DFT results

Task: estimate the ωB97X-D3(BJ) result for gaseous SiF2(NH2)2.
Answer: dipole moment 2.51 D